r2SCAN+SOC gives a (112̄0)-oriented α-molybdenum diboride surface (9.1 Å thick film) (remark: doubtful: it includes the strain energy of another functional's geometry) an E_surf of 2.23 J/m2. DFT (PBEsol) predicts that Bi on the Ge site (Bi_Ge) in Ga₂GeMgN₄ (space group No. 25) (ε_biaxial = +2%, strain plane (001) in the ordered-cell basis, doping level 1/4) has a substitution energy E_sub of 3.53 eV.